Simulation summary

r2SCAN, harmonic run on intermetallic LiScSn2 [P4/mmm, no. 123], element: Sn finished: one-dimensional root-mean-square displacement of tin at 298 K from r2SCAN = 0.098 Å
r2SCAN, harmonic run on intermetallic RhIrCuSn [F-43m, no. 216], element: Sn finished: one-dimensional root-mean-square displacement of tin at 298 K from r2SCAN = 0.068 Å